r²SCAN gives Sr3AuIn intermetallic in No. 12 an unscreened free-electron (Drude) plasma energy of 1.97 eV, a minimum Drude plasma frequency over polarization directions of 1.43 eV, a lowest-energy plasmon of 9.36 eV, a plasmonic quality factor −ε_1/ε_2 at 633 nm of 0.65, a solar absorptance of an opaque sample of 40 % and a VLT (10 nm film) of 41 %.
r²SCAN predicts that MgNi4Sb (magnesium nickel antimonide) in No. 216 has an unscreened free-electron (Drude) plasma energy of 3.11 eV, a lowest-energy plasmon of 16.36 eV, a plasmonic quality factor −ε_1/ε_2 at 633 nm of 0.23, a solar absorptance of an opaque sample of 38 %, a VLT (10 nm film) of 22 % and an average interband dielectric loss factor ε″ over the 800–2500 nm band of 50.
r²SCAN gives MgAu3In intermetallic in No. 11 an unscreened free-electron (Drude) plasma energy of 6.07 eV, a minimum Drude plasma frequency over polarization directions of 4.73 eV, a plasmonic quality factor −ε_1/ε_2 at 633 nm of 1.1, a solar absorptance of an opaque sample of 25 %, a VLT (10 nm film) of 26 % and a width of the hyperbolic region of 0.00 eV.
r2SCAN+rVV10 gives Sr2RhIrGe2 (strontium rhodium iridium germanide) in No. 72 an unscreened free-electron (Drude) plasma energy of 3.28 eV, a minimum Drude plasma frequency over polarization directions of 2.86 eV, a lowest-energy plasmon of 12.37 eV, a solar absorptance of an opaque sample of 53 %, a VLT (10 nm film) of 39 % and a width of the hyperbolic region of 0.00 eV.